First-principles data

formula  case  theory  remark  E$_B$(Al 2p3/2) − E$_B$(substrate Al 2p3/2) [eV]
hydroxylated (0001) surface of α-Al$_2$O$_3$ with a bridging OH density of 15.3 nm⁻²  surface Al atom (bonded to 6 O, and to Al of the adsorbate; 3.1 Å below the adsorbate-free surface's top heavy atom) beside the adsorbed product of the step O-H* + (O)2AlCl* → (O)3Al* + HCl (earlier: AlCl3 monomer binds at O-H and loses Cl as HCl, then the grafted group loses Cl as HCl to another O-H), surface concentration Γ = 0.73 nm⁻²  PBEsol ΔSCF on r2SCAN+rVV10 geometries  its lab check passed, but had no case like this; the product may have lower forms  0.10